{"formula": "cubic tungsten sulfide WS3", "sg": "Pm-3m", "case": "(111) in-plane biaxial strain of +1.2%", "xc": "optB88-vdW", "remark": "doubtful", "frequency of the lowest Γ-point optical mode (negative values denote imaginary frequencies) [cm^-1]": -56.24}
{"formula": "MgGeN2", "sg": "R3m", "case": "-1% biaxial strain in the (0001) plane", "xc": "PBE", "frequency of the lowest Γ-point optical mode (negative values denote imaginary frequencies) [cm^-1]": 151.5}
{"formula": "tetragonal ordered Sn0.5Ge0.5Te", "sg": "P4/mmm", "case": "(100) in-plane biaxial strain of +2%", "xc": "PET-OMat-S (machine-learned potential)", "frequency of the lowest Γ-point optical mode (negative values denote imaginary frequencies) [cm^-1]": -113.1}
{"formula": "tetragonal HfGeO4", "sg": "P-4m2", "xc": "PBE", "frequency of the lowest Γ-point optical mode (negative values denote imaginary frequencies) [cm^-1]": 30.71}
{"formula": "trigonal Y2O2Se", "sg": "P-3m1", "case": "+2% axial strain along [0001] at fixed cross-section", "xc": "PBE", "frequency of the lowest Γ-point optical mode (negative values denote imaginary frequencies) [cm^-1]": 125.4, "ε_∞ (isotropic average)": 5.553}
{"formula": "hexagonal manganese gallium tin oxide MnGa2SnO6", "sg": "P-6m2", "xc": "PET-OMat-S (machine-learned potential)", "frequency of the lowest Γ-point optical mode (negative values denote imaginary frequencies) [cm^-1]": 55.76}
{"formula": "ordered W0.5Mo0.5Te2", "case": "ultrathin sheet, in-plane strain: +0.8%, biaxial", "xc": "r2SCAN", "frequency of the lowest Γ-point optical mode (negative values denote imaginary frequencies) [cm^-1]": 73.03}
{"formula": "hcp Al", "case": "(0001) in-plane biaxial strain of -1.6%", "xc": "PBE", "frequency of the lowest Γ-point optical mode (negative values denote imaginary frequencies) [cm^-1]": 139.2}